DFT results

We ran RPBE+D4 on Ni substituting for Al at the coincidence interface of Al3Sc(111) with two sheets of graphene (one solute atom per 0.87 nm², matched at 3:16 surface cells, rotated by 30°, graphene strained by 1.8% and 1.8%) (remark: not checked against measurements; an idealized interface, with no sites tried inside the graphene) and found that its solute binding energy at the most stable site relative to a substitutional site in bulk Al3Sc, negative if bound is 0.54 eV. When substitutional P on the Sc site at the Al3Sc(111)/Ru(0001) coincidence interface (solute on the most compressed Sc position, 1 solute per 0.87 nm² of interface area, 3:13 surface unit-cell matching, 16.1° relative rotation, Ru strains 2.7% and 2.7%) is calculated with r2SCAN (remark: not checked against measurements; an idealized interface, with no sites tried inside the Ru), the E_seg vs. substitutional solute in bulk Al3Sc (E_seg < 0: segregation favored) is -1.77 eV.